Simulation summary

When InGaSe₃ (#9) is calculated with r²SCAN+D3(BJ)-ATM, the electron effective mass is 0.16 m₀.